DFT results

Calculations on double perovskite Sr2CoTeO6 (for T = 600 K) with r²SCAN+U yield a median phonon mean free path for heat conduction of 4.9 nm, a median group velocity of heat-carrying phonons of 2.7 km s⁻¹ and a thermal-conductivity-weighted median phonon lifetime of 1.7 ps. Calculations on α-PbO2 with r2SCAN yield an αV/3 at room temperature of 6.7 ppm/°C, a mean coefficient of linear thermal expansion from 300 to 1000 K of 8.3 ppm/°C, a full-QHA average linear expansion coefficient α at room temperature of 6.8 ppm/°C, an electronic contribution to the CTE of 0.2 ppm/°C, a Gruneisen constant at room temperature of 0.97 and a thermal pressure slope αV·KT at room temperature of 2.4 MPa/K. In the lab, PbO2 (P42/mnm) shows a linear thermal expansion coefficient of 7.9 10⁻⁶/K (298 to 366 K). With r²SCAN + spin-orbit coupling, we obtain for rhombohedral Al6Ge5 (space group R-3c, #167) (remark: The undoped crystal's own electrons and holes change the coefficient by 10 μV/K or more up to 10¹⁸ per cm³ at 600 K and up to 10¹⁹ at 900 K, and the second set's often at heavier doping and lower temperature too. Those values, of which some even have their sign reversed, hang on the gap, and on giving electrons and holes the same relaxation time. r2SCAN usually makes a gap too narrow. HSE06 gives these bands a gap of 0.78 eV) a thermoelectric power of the undoped crystal at room temperature with density-of-states scattering of 466 μV K⁻¹, a thermoelectric power of the undoped crystal at 600 K with density-of-states scattering of 239 μV K⁻¹ and a thermoelectric power of the undoped crystal at 900 K with density-of-states scattering of 140 μV K⁻¹. With r2SCAN, we obtain for monoclinic La2YScS6 (space group P21/c, #14) a La RMS displacement per axis at 0 K of 0.040 Å, an Y RMS displacement per axis at 0 K of 0.039 Å, a Sc RMS displacement per axis at 0 K of 0.046 Å and a S RMS displacement per axis at 0 K of 0.054 Å.